tetragonal ScZr12Al3 (space group P4/mmm), point defect Al_Zr⁰ (site 2 of 5), 32-atom supercell by HSE03 -> density of states within about 0.4 eV of the Fermi level 0.819 states/eV per atom
TiAlN (space group I-4m2), neutral Ti-on-Al antisite, 30-atom cell by LDA (remark: doubtful: the average over energy may be far from the value at the Fermi level itself, and can even change the other way) -> density of states within about 0.4 eV of the Fermi level 0.546 states/eV per atom
monoclinic FeCo6Al5 (space group C2/m), point defect Ga_Al (site 3 of 3), 1 out of 15 by r2SCAN -> density of states within about 0.4 eV of the Fermi level 0.416 states/eV per atom, spin polarisation near the Fermi level 26.99 %, net spin moment of the cell 17.87 μB, largest spin moment on one atom 3.028 μB
tetragonal Hf2NbC3 (space group I4/mmm), point defect Nb_Hf⁰, 30-atom supercell by r2SCAN -> density of states within about 0.4 eV of the Fermi level 0.243 states/eV per atom
orthorhombic LaCu2Sb2Se2O4 (space group Fmmm), point defect Cd_Cu, 1 out of 6 by rVV10 (remark: doubtful: it relaxed to a cell whose proportions differ from the given one's by over 8%) -> density of states within about 0.4 eV of the Fermi level 0.234 states/eV per atom
monoclinic La6BiSe5 (space group C2/m) by r2SCAN -> density of states within about 0.4 eV of the Fermi level 0.566 states/eV per atom
tetragonal Nb8N (space group P4_2/mnm), point defect C_N, 1 out of 4 by r2SCAN+SOC -> density of states within about 0.4 eV of the Fermi level 0.898 states/eV per atom
tetragonal Cu15In4 (space group P4/mmm) by LDA -> density of states within about 0.4 eV of the Fermi level 0.309 states/eV per atom
rock-salt HfN (space group Fm-3m), Ni substituting for Hf, 1 in 16 by r2SCAN -> density of states within about 0.4 eV of the Fermi level 0.278 states/eV per atom
In3Au3PdSn2 (space group P3m1), Sb substituting for Sn (10-fold site), 1 in 8 by r2SCAN+SOC -> density of states within about 0.4 eV of the Fermi level 0.350 states/eV per atom
monoclinic ZrTe3 (space group P2_1/m), point defect Ti_Zr, 1 out of 8 by HSE06+D3(BJ) -> density of states within about 0.4 eV of the Fermi level 0.220 states/eV per atom
monoclinic Y6Bi2Sb3Te (space group C2/m), point defect Sb_i⁰, 36-atom supercell by r2SCAN+D3(BJ)-ATM -> density of states within about 0.4 eV of the Fermi level 0.233 states/eV per atom
monoclinic V8Co3Pd9 (space group Cm) by r2SCAN (remark: doubtful) -> density of states within about 0.4 eV of the Fermi level 0.844 states/eV per atom, spin polarisation near the Fermi level 6.18 %, largest spin moment on one atom 1.499 μB
tetragonal TiNi2Si2 (space group I4/mmm), point defect Ti_Si⁰, 25-atom supercell by r2SCAN -> density of states within about 0.4 eV of the Fermi level 0.652 states/eV per atom
tetragonal NbRuIr2 (space group P4/mmm) by BEEF-vdW -> density of states within about 0.4 eV of the Fermi level 0.705 states/eV per atom
tetragonal Hf2Ti2CN3 (space group P4/mmm), point defect Hf_Ti⁰, 32-atom supercell by AM05 -> density of states within about 0.4 eV of the Fermi level 0.344 states/eV per atom
hexagonal PdCu3 (space group P6_3/mmc), point defect N_i⁰, 24-atom supercell by HSE06 -> density of states within about 0.4 eV of the Fermi level 0.224 states/eV per atom
triclinic Pt2Pd8Sn (space group P-1), point defect V_Pt⁰, 33-atom supercell by PBEsol -> density of states within about 0.4 eV of the Fermi level 1.166 states/eV per atom
rhombohedral Y8As3Te4S (space group R-3m) by HSE06 -> density of states within about 0.4 eV of the Fermi level 0.310 states/eV per atom, shear modulus (Hill average) 46.69 GPa, Young's modulus (Hill average) 115.6 GPa, elastic constant C11 134.2 GPa, elastic constant C12 35.19 GPa, elastic constant C13 50.94 GPa
orthorhombic Ta5NbW6 (space group Immm), point defect V_W⁰ (next to 1 Nb and 7 Ta), 24-atom supercell by PBEsol -> density of states within about 0.4 eV of the Fermi level 0.845 states/eV per atom
MgYSn2 (space group I-42m), neutral Sn vacancy (10-fold site), 32-atom cell by TM -> density of states within about 0.4 eV of the Fermi level 0.377 states/eV per atom
Nb2FeRh9 (space group P4/mmm), Mn substituting for Fe, 1 in 4 by r2SCAN -> density of states within about 0.4 eV of the Fermi level 0.709 states/eV per atom, spin polarisation near the Fermi level 9.40 %, net spin moment of the cell 15.23 μB, largest spin moment on one atom 3.759 μB
orthorhombic ScPtGaAl (space group Cmc2_1) by HSE06 -> density of states within about 0.4 eV of the Fermi level 0.305 states/eV per atom
orthorhombic Pd2Sn, point defect Bi_Sn, 1 out of 8 by PBEsol -> density of states within about 0.4 eV of the Fermi level 0.388 states/eV per atom
tetragonal Ag3Cu (space group P4/nmm), point defect Au_Cu, x_Au = 12.5% by PBEsol -> density of states within about 0.4 eV of the Fermi level 0.293 states/eV per atom
triclinic Y6Ge2SbSe3 (space group P-1), point defect V_Ge⁰, 36-atom supercell by PBEsol -> density of states within about 0.4 eV of the Fermi level 0.309 states/eV per atom
hexagonal Pt3In2 (space group P6_3/mmc), point defect Re_Pt, 1 out of 24 by v2-sregTM -> density of states within about 0.4 eV of the Fermi level 0.318 states/eV per atom
tetragonal VRh3Ga2 (space group P4/mmm), point defect In_Ga, 1 out of 8 by PBEsol -> density of states within about 0.4 eV of the Fermi level 0.605 states/eV per atom
tetragonal MoGe2 by optB88-vdW -> density of states within about 0.4 eV of the Fermi level 0.246 states/eV per atom
D022 NbAl3 (space group I4/mmm), point defect Mn_Nb, 1 out of 9 by HSE06 -> density of states within about 0.4 eV of the Fermi level 0.129 states/eV per atom, spin polarisation near the Fermi level -9.60 %, net spin moment of the cell 2.41 μB, largest spin moment on one atom 3.605 μB
Nb3Te4 (space group P63/m), Cu substituting for Nb, 1 in 12 by r2SCAN+D3(BJ) -> density of states within about 0.4 eV of the Fermi level 0.392 states/eV per atom
tetragonal V2MoFe (space group P4/mmm) by r2SCAN -> density of states within about 0.4 eV of the Fermi level 0.713 states/eV per atom